At the r²SCAN level, a Zn atom (bonded to 4 O; 3.01 Å from the defect) at interstitial H (charge -1; as a hydroxyl; nearest metals Zn at 2.4 Å, Zn at 2.4 Å, In at 2.5 Å, Ga at 2.6 Å and In at 2.6 Å) in amorphous InGaZnO4 quenched at 270 K/ps (remark: such values missed their lab check; a learned potential made the glass; metals trap two of the electrons, and in HSE06 such forms are almost never as stable as charge +1) shows a quadrupole coupling C_Q of ⁶⁷Zn of 25.4 MHz and a field-gradient asymmetry η of 0.73.